Computed values

1. CuLa₃O₆, (110) film, thickness t ≈ 10 Å (ordered-cell indices): OFR2 electron affinity 4.25 eV
2. AgAlZr₂ in P4/mmm, No. 123, Zn_Al center, substitution level 1/8: r2SCAN meta-GGA ΔE_sub 0.54 eV
3. AgPd₄Sn(100) surface in C2/m, No. 12, t_film = 12.6 Å: HSE06 hybrid DFT theoretical band gap 0.00 eV
4. Se₂SnTe₂Ti in P2/m, No. 10, V_Se⁰ center, supercell size: 24 atoms: r2SCAN+D3(BJ) density of states N(E) averaged over approximately EF ± 0.4 eV 0.372 states/eV per atom
5. cubic potassium bismuthide in Fm3̄m, No. 225, Si_Bi center, substitution level 1/8: vdW-DF (remark: doubtful: the moment doesn't fit the electron count, so bands are partly filled on this k-mesh) net magnetic moment of the simulation cell (spin only) 1.234 μB, max. atomic spin moment ms 0.736 μB
6. Hf₂NTi(010) surface in Immm, No. 71, t_film = 6.1 Å: PET-MAD-S 1.6 (machine-learned potential) specific surface energy 2.13 J m-2
7. Sc3ZnN in Imma: HSE06 hybrid DFT theoretical energy gap between occupied and unoccupied states 0.053 eV
8. BaPb3 in R-3m, (0001) surface, 22.9 Å film: DFT-LDA (remark: doubtful: it includes the strain energy of another functional's geometry) specific surface energy 0.48 J m-2
9. Cd₄MgS₈Zn₃ in Cm, No. 8: PBE0 theoretical largest gap near EF 3.311 eV, theoretical energy gap between occupied and unoccupied states 3.311 eV
10. AlCl₅Y₄(010) surface in C2/m, No. 12, t_film = 3.7 Å: HSE06 hybrid DFT theoretical smallest valence-to-conduction band gap at the same k-point 0.577 eV
11. C₃Hf₃N₂Nb₂, (110) film, film thickness ~9 Å, plane indexed on the ordered lattice, B replacing the outermost C atoms: r2SCAN meta-GGA density of states N(E) averaged over approximately EF ± 0.2 eV 0.234 states/eV per atom
12. CoGa5 in I4/mcm, Cd substituting for Ga (2-fold site), 1 in 20: DFT (PBEsol) density of states N(E) averaged over approximately EF ± 0.4 eV 0.442 states/eV per atom
13. SrMnCr2O8 in P-3, W substituting for Cr, 1 in 6: r2SCAN+rVV10 (remark: not the ground state) ΔE_sub -1.53 eV
14. Ge₇S₃Se₄ in Cm, No. 8, V_S⁰ center (site 1 of 3), 42-atom cell, μi = μi(pure element): BEEF-vdW (remark: doubtful: it includes the strain energy of another functional's geometry) ΔEf 1.93 eV
15. Ta2Mo9 in P-1: DFT (PBEsol) (remark: doubtful: it relaxed to a cell whose proportions differ from the given one's by over 8%) theoretical band gap 0.00 eV
16. AuGa₅Ti₆(001) surface in Immm, No. 71, t_film = 5.9 Å: r2SCAN meta-GGA density of states N(E) averaged over approximately EF ± 0.2 eV 1.113 states/eV per atom